First-principles data

Q: What does r2SCAN+rVV10 give for the reaction Mo(PhEt)2 → C16H19Mo* + H* (by C-H scission; Mo(PhEt)2 = bis(ethylbenzene)molybdenum) at a full inhibitor layer of acetylacetone (enol) (bound by Hacac → C5H7O2* + ½ H2; 3.3 per nm²) on clean Mo(110) (1.54 nm² cell)?
A: The reacting C-H distance at the transition state is 1.55 Å, the reacting H-Mo distance at the transition state is 1.92 Å and the reacting C-Mo distance at the transition state is 2.71 Å.

Q: What does r2SCAN+rVV10 give for the reaction Hf(NMe2)4 → C8H23HfN4* + H* (by C-H scission; Hf(NMe2)4 = tetrakis(dimethylamido)hafnium) at a full inhibitor layer of acetic acid (bound by AcOH → C2H3O2* + ½ H2; 7.6 per nm²), less one molecule per cell, on bare Ru(0001) (1.57 nm² cell) (remark: an unconfirmed saddle)?
A: The reacting C-H distance at the transition state is 1.94 Å, the reacting H-Ru distance at the transition state is 1.84 Å and the reacting C-Ru distance at the transition state is 3.38 Å.

Q: What does r2SCAN+rVV10 give for the reaction HfCp(NMe2)3 → C11H22HfN3* + H* (by C-H scission; HfCp(NMe2)3 = (cyclopentadienyl)tris(dimethylamido)hafnium) at a full inhibitor layer of 1,3-dimethylimidazol-2-ylidene (bound by IMe → C5H7N2* + ½ H2; 3.4 per nm²) on clean W(110) (1.48 nm² cell) (remark: an unconfirmed saddle)?
A: The reacting C-H distance at the transition state is 1.69 Å, the reacting H-W distance at the transition state is 1.86 Å and the reacting C-W distance at the transition state is 2.65 Å.

Task: estimate the r2SCAN+rVV10 result for the reaction Ru(EtCp)2 → C14H17Ru* + H* (by C-H scission; Ru(EtCp)2 = bis(ethylcyclopentadienyl)ruthenium) at a full inhibitor layer of butylphosphonic acid (bound by BuPO3H2 → PC4H10O3* + ½ H2; 5.4 per nm²), less one molecule per cell, on clean Cu(111) (1.48 nm² cell) (remark: an unconfirmed saddle; the inhibitors move aside, over an unknown barrier; the reference layer relaxed to a lower form).
Answer: reacting C-H distance at the transition state 1.92 Å, reacting H-Cu distance at the transition state 1.56 Å and reacting C-Cu distance at the transition state 2.15 Å